{"formula": "KAg", "sg": "No. 123", "xc": "DFT-LDA", "remark": "doubtful: the cell and its end members may not have kept one structure", "ΔE_mix vs. Fm-3m K and Fm-3m Ag [meV per atom]": 274.1}